Formula & Space group & System & Method & Remark & Result \\
\hline
MnAsF2 & P21/m & - & r²SCAN+U+rVV10 & - & E$_{hull}$ 210 meV/atom; theoretical density 3.86 g/cc \\
NaLi$_4$Cu$_3$F$_{12}$ (sodium lithium copper fluoride) & Im-3 & - & HSE06 & - & calculated band gap 0.5 eV \\
Na$_3$TbBi$_2$S$_6$ (sodium terbium bismuth sulfide) & C2/m & - & HSE06 & 4f levels left out & calculated E$_g$ (with SOC) 2.15 eV; calculated minimum direct band gap with spin-orbit coupling 2.34 eV \\
Ag2 Ga1 Sc1 Se4 & I-4 & - & r²SCAN+rVV10 & - & u$_{rms}$ of Ag along c at 298 K 0.235 Å; rms thermal displacement of Ag atoms normal to the c axis at 298 K 0.225 Å; u$_{rms}$ of Sc along c at 298 K 0.130 Å; rms thermal displacement of Sc atoms normal to the c axis at 298 K 0.145 Å; u$_{rms}$ of Ga along c at 298 K 0.139 Å; rms thermal displacement of Ga atoms normal to the c axis at 298 K 0.138 Å \\
Mg$_3$CrHf$_2$N$_6$ (magnesium chromium hafnium nitride) & C2/m & - & r²SCAN+SOC & - & magnetocrystalline anisotropy constant 0.22 MJ/m³; MCA energy 0.17 meV per magnetic atom \\
ScCo2 & Fd-3m & - & r2SCAN & - & max. phonon frequency 321 1/cm \\
AgAuTe2 & C2/m & - & r²SCAN+rVV10 & - & gold electric field gradient (V$_{zz}$) -22.8 ×10²¹ V/m²; EFG asymmetry (Au) 0.11; magnitude of C$_Q$(Au) 301 MHz; highest Au NQR frequency 151 MHz \\
Ga$_2$GeTe & I-42d & $\mathrm{F_{Te}}$ defect & HSE06 & - & transition level ε(-/+) measured from the VBM 0.62 eV; transition level ε(-/+) measured down from the CBM 0.51 eV \\
La$_6$CrO$_{12}$ (lanthanum chromium oxide) & R-3 & - & HSE06+SOC & The holes are so heavy that they may hop rather than move in bands, which the calculation assumes & number density of carriers of each sign without doping at 900 K 1.2e+16 cm^-3 \\
Mn-Ni-Pd-Al compound MnNiPdAl & I-4m2 & - & r²SCAN+SOC & - & magnetocrystalline anisotropy constant -0.40 MJ/m³; MCA energy -0.066 meV per magnetic atom \\
Mg-Pd-Au compound Mg$_2$Pd$_5$Au$_2$ & C2/m & - & r2SCAN & - & magnitude of C$_Q$(Au) 110 MHz; highest Au NQR frequency 55.5 MHz \\
Mn2PdPt3 & Pmc21 & - & r²SCAN+SOC & - & magnetocrystalline anisotropy constant 1.42 MJ/m³; MCA energy 0.40 meV per magnetic atom \\
LaV$_3$O$_9$ (lanthanum vanadium oxide) & P2$_1$/m & $\mathrm{Si_{V}}$ defect, Wyckoff 2e, fractional coordinates (0.74, 0.25, 0.35), defect formation energy minimized over allowed chemical potentials & r²SCAN with HSE06 band edges & - & defect formation energy with E$_F$ halfway between the VBM and CBM 1.86 eV \\
Sc12Pt6Bi & Im-3 & - & r2SCAN & - & platinum electric field gradient (V$_{zz}$) -43.4 ×10²¹ V/m²; EFG asymmetry (Pt) 0.90 \\
SrCu2Au4 & I4/mmm & - & r2SCAN & - & gold electric field gradient (V$_{zz}$) 18.8 ×10²¹ V/m²; EFG asymmetry (Au) 0.54; magnitude of C$_Q$(Au) 249 MHz; highest Au NQR frequency 130 MHz \\
stannite Cu$_2$GeS$_4$Zn & - & neutral $\mathrm{V_{Ge}}$ defect, germanium chemical potential at its upper limit & r2SCAN & ends as Cu on Ge's site beside a vacancy of Cu & variation of the total magnetic moment 0.0 μ_B \\
In$_2$Li$_2$S$_6$Si & Cc & electrons in the conduction band & r²SCAN+SOC & - & Seebeck coefficient at 900 K and a carrier concentration of 1e+21 cm⁻³ -44 μV K⁻¹ \\
CaTiSiO5 & C2/c & O vacancy, site 4e at 0 0.07 0.25 & DD-RSH-CAM & further charges may be stable & transition level ε(+/2+) measured down from the CBM 1.58 eV \\
BaBi$_2$O$_6$ (barium bismuth oxide) & Fddd & hole-type charge carriers & HSE06+SOC & - & Seebeck coefficient at 900 K and a carrier concentration of 1e+18 cm⁻³ 827 μV K⁻¹; Seebeck coefficient at 900 K and a carrier concentration of 1e+19 cm⁻³ 628 μV K⁻¹; Seebeck coefficient at 900 K and a carrier concentration of 1e+20 cm⁻³ 431 μV K⁻¹; Seebeck coefficient at 900 K and a carrier concentration of 1e+21 cm⁻³ 244 μV K⁻¹ \\
V-Ru-Rh-Pt compound VRuRhPt & Pmmm & - & r2SCAN & - & platinum electric field gradient (V$_{zz}$) 4.20 ×10²¹ V/m²; EFG asymmetry (Pt) 0.36 \\
BiTeBr/In2Se3-tet vdW heterojunction & - & - & r²SCAN+rVV10 with HSE06 band edges & unreliable, as it has next to no gap; this method failed a lab check: barrier for holes & hole barrier from In$_2$Se$_3$-tet into BiTeBr 1.408 eV \\
F$_2$IrO & Pca2$_1$ & iridium-193 Mössbauer spectra & r²SCAN+rVV10 & - & Ir Mössbauer ΔE$_Q$ -1.85 mm/s; iridium electric field gradient (V$_{zz}$) -11.1 ×10²¹ V/m²; EFG asymmetry (Ir) 0.70 \\
BaNaO$_9$P$_3$ & P2$_1$2$_1$2$_1$ & temp. 600 K & r2SCAN & - & anharmonic phonon linewidth as a percentage of phonon frequency (weighted by heat capacity) 5.0 \\
La-Sc-Ir compound LaSc$_2$Ir$_2$ & I4/mmm & iridium-193 Mössbauer spectra & r2SCAN & - & Ir Mössbauer ΔE$_Q$ -4.11 mm/s; iridium electric field gradient (V$_{zz}$) -26.6 ×10²¹ V/m²; EFG asymmetry (Ir) 0.00 \\